HSE06 predicts that a neutral B interstitial in Ta4AlSi (P4/mcc) (24-atom cell) has a DOS near EF (about ±0.4 eV) of 0.421 states/eV per atom.